At the r²SCAN+rVV10 level, a Cl atom (in Cl2Zr; bonded to Zr) of reacted ZrCl4 (split into Cl2Zr (on N and Si) and 2 × Cl (on Si)) on clean β-Si3N4(10-10) surface (adsorbed at a surface density of 0.76 × 10¹⁴ per cm²) (remark: other products may be lower) shows a length of the Cl–Zr bond of 2.34 angstrom and a height z (z = 0 at the top heavy atom of the adsorbate-free surface) of 3.1 angstrom.
According to r²SCAN+rVV10, a Cl atom (in Cl3Zr; bonded to Zr, and to La of the surface; accepting 2 H bonds from O; one of 2 alike) of the adsorbed product of the step O-H* + ZrCl4 → O-ZrCl3* + HCl on hydroxylated hexagonal La2O3(0001), with 10.0 OH per nm² (coverage 0.83 per nm²) (remark: one of several forms of this termination; the surface is metastable, as it has a lower form; the product may have lower forms) has a length of the Cl–Zr bond of 2.52 angstrom, an adsorbate–substrate bond distance d(Cl–La) of 3.46 angstrom, a closest H···acceptor contact distance in hydrogen bonds received from O–H groups of 2.47 angstrom and a height z (z = 0 at the top heavy atom of the adsorbate-free surface) of 1.6 angstrom.